Computed values

| formula | space group | case | functional | remark | result |
|---|---|---|---|---|---|
| In2BiSbSe4 | P2/m | +0.8% biaxial strain in the (001) plane | r2SCAN | - | largest Bi–ligand distance in the first coordination shell 2.987 Å; perpendicular strain ε$_{⊥}$ along the (001) normal -0.987 % |
| Bi4SOSe2Cl4 | Cm | +3% axial strain in the [001] direction | r2SCAN+D3(BJ) | - | largest Bi–ligand distance in the first coordination shell 3.181 Å; mean transverse strain ε$_{trans}$ -0.761 % |
| monoclinic Ba$_{2}$BiTaO$_{6}$ | - | +3% biaxial strain in the (100) plane | r2SCAN | - | largest Bi–ligand distance in the first coordination shell 2.435 Å; perpendicular strain ε$_{⊥}$ along the (100) normal -1.784 % |
| monoclinic BiNbO$_{4}$ | C2/c | -1% biaxial strain in the (001) plane | HSE06 | - | largest Bi–ligand distance in the first coordination shell 2.607 Å |
| monoclinic NiBi$_{2}$ | C2/m | +2.4% uniaxial strain along [001] | r2SCAN | - | largest Bi–ligand distance in the first coordination shell 3.016 Å; mean transverse strain ε$_{trans}$ -0.600 % |
| orthorhombic BiInO$_{3}$ | Pna2$_{1}$ | +0.5% biaxial strain in the (010) plane | HSE06 | doubtful: two programs disagree under PBEsol | largest Bi–ligand distance in the first coordination shell 2.968 Å |
| monoclinic KBiO$_{2}$ | C2/c | +1% biaxial strain in the (010) plane | r2SCAN | - | largest Bi–ligand distance in the first coordination shell 2.353 Å; perpendicular strain ε$_{⊥}$ along the (010) normal -1.060 % |
| monoclinic CoAuBi$_{3}$ | P2$_{1}$/m | +1% biaxial strain in the (001) plane | r2SCAN | - | largest Bi–ligand distance in the first coordination shell 3.024 Å; perpendicular strain ε$_{⊥}$ along the (001) normal -1.166 % |
| alpha-Bi$_{2}$SeO$_{5}$ | Aem2 | -0.8% uniaxial strain along [001] | r2SCAN+D3(BJ) | - | largest Bi–ligand distance in the first coordination shell 2.257 Å; mean transverse strain ε$_{trans}$ 0.233 % |
| orthorhombic BiSbIn$_{2}$O$_{6}$ | Pmn2$_{1}$ | +2% uniaxial strain along [001] | r2SCAN | - | largest Bi–ligand distance in the first coordination shell 2.220 Å; mean transverse strain ε$_{trans}$ -0.621 % |
| Y4AsBiSb2 | Cmmm | -2.4% biaxial strain in the (001) plane | r2SCAN | - | largest Bi–ligand distance in the first coordination shell 3.143 Å; perpendicular strain ε$_{⊥}$ along the (001) normal 1.685 % |
| triclinic InBiTa$_{2}$O$_{8}$ | P-1 | +0.8% biaxial strain in the (001) plane | HSE06 | - | largest Bi–ligand distance in the first coordination shell 2.927 Å; perpendicular strain ε$_{⊥}$ along the (001) normal -0.666 % |
| Al2BiSbTe4 | P2/m | at 2 GPa | r2SCAN | - | largest Bi–ligand distance in the first coordination shell 3.228 Å; volume change -4.001 % |
| VBiO5 | C2/c | +1.5% biaxial strain in the (001) plane | r2SCAN | - | largest Bi–ligand distance in the first coordination shell 2.129 Å; perpendicular strain ε$_{⊥}$ along the (001) normal -0.754 % |
| monoclinic Cd$_{2}$Sn$_{2}$As$_{2}$BiSb | C2 | +2.4% uniaxial strain along [100] | r2SCAN | - | largest Bi–ligand distance in the first coordination shell 2.901 Å; mean transverse strain ε$_{trans}$ -0.779 % |
| monoclinic SrBi$_{2}$O$_{4}$ | C2/m | +0.75% biaxial strain in the (100) plane | r2SCAN+D3(BJ) | - | largest Bi–ligand distance in the first coordination shell 2.288 Å |
| orthorhombic Bi$_{2}$SiO$_{5}$ | Cmc2$_{1}$ | - | r2SCAN | - | largest Bi–ligand distance in the first coordination shell 2.546 Å |